Simulation summary

| Crystal | Space group | Functional | Remark | Mixing energy relative to CaInSb and CaInAs in the R3m structure [meV/atom] |
|---|---|---|---|---|
| AsCa4In4Sb3 | R3m, #160 | PBE | doubtful: it includes the strain energy of another functional's geometry | 3.666 |